DFT results

Compound	Symmetry	System	Functional	Remark	On-site force constant of Au (softest direction) [eV/Å²]	On-site force constant of Au (intermediate direction) [eV/Å²]	On-site force constant of Au (stiffest direction) [eV/Å²]
zinc-blende Ge₀.₅Si₀.₅	F-43m	Au at the Ge position (AuGe), ordered model, charge +1	r2SCAN meta-GGA	rough, as its electronic state depends on the k-points	8.2	8.2	13.4